First-principles data

Calculations on Si: the Si(001) surface with 6 O added, structure f358d9 with PBEsol yield a relative energy (starting structure = 0) of 0.53 eV.